Calculated properties

Sr3CaAl6O13 in R3m; GGA-PBE (remark: doubtful: it includes the strain energy of another functional's geometry); energy of mixing from Ca4Al6O13 and Sr4Al6O13 in the I-43m structure: 3.360 meV/atom